First-principles data

- ZnMnSi$_{2}$O$_{6}$ (P2$_{1}$/c, #14): r²SCAN+U bulk modulus B 99 GPa